{"formula": "In6Sn", "sg": "R-3, #148", "xc": "PBEsol", "remark": "without LO-TO splitting", "maximum zone-center phonon frequency (no LO-TO splitting) [cm-1]": 104}